Within PBE0-D3(BJ), the gas-phase reaction HfF(OH)3 → HfF(OH)2 + OH is found to have a Hf-O distance to the leaving ligand in the reactant of 1.916 Å, a total Wiberg-Mayer bond order to the leaving ligand of 1.01, a relaxed force constant of the bond that breaks of 329 N/m, a Bader charge on the leaving ligand in the reactant of -0.67 e and an electronic dissociation energy to unrelaxed fragments of 562 kJ/mol. the gas-phase reaction Hf(NMe2)4(OH2) → Hf(NMe2)4 + H2O was studied in PBE0-D3(BJ) (remark: a species has a lower, rearranged form), where its Hf-O distance to the leaving ligand in the reactant equals 2.549 Å, its total Wiberg-Mayer bond order to the leaving ligand equals 0.18, its relaxed force constant of the bond that breaks equals 24 N/m, its Bader charge on the leaving ligand in the reactant equals -0.02 e and its electronic dissociation energy to unrelaxed fragments equals 59 kJ/mol. the gas-phase reaction HfCl3(OMe) → HfCl3 + OMe was studied in PBE0-D3(BJ), where its Hf-O distance to the leaving ligand in the reactant equals 1.860 Å, its total Wiberg-Mayer bond order to the leaving ligand equals 1.16, its relaxed force constant of the bond that breaks equals 502 N/m, its Bader charge on the leaving ligand in the reactant equals -0.57 e and its electronic dissociation energy to unrelaxed fragments equals 536 kJ/mol. the gas-phase reaction HfCl3(OPh) → HfCl3 + OPh was studied in PBE0-D3(BJ), where its Hf-O distance to the leaving ligand in the reactant equals 1.876 Å, its total Wiberg-Mayer bond order to the leaving ligand equals 1.08, its relaxed force constant of the bond that breaks equals 464 N/m, its Bader charge on the leaving ligand in the reactant equals -0.59 e and its electronic dissociation energy to unrelaxed fragments equals 485 kJ/mol. Within PBE0-D3(BJ), the gas-phase reaction Hf(NMe2)3(OtBu) → Hf(NMe2)3 + OtBu is found to have a Hf-O distance to the leaving ligand in the reactant of 1.927 Å, a total Wiberg-Mayer bond order to the leaving ligand of 0.97, a relaxed force constant of the bond that breaks of 366 N/m, a Bader charge on the leaving ligand in the reactant of -0.67 e and an electronic dissociation energy to unrelaxed fragments of 527 kJ/mol. the gas-phase reaction Hf(OH)3 → Hf(OH)2 + OH was studied in PBE0-D3(BJ), where its Hf-O distance to the leaving ligand in the reactant equals 1.916 Å, its total Wiberg-Mayer bond order to the leaving ligand equals 1.03, its relaxed force constant of the bond that breaks equals 347 N/m, its Bader charge on the leaving ligand in the reactant equals -0.71 e and its electronic dissociation energy to unrelaxed fragments equals 545 kJ/mol.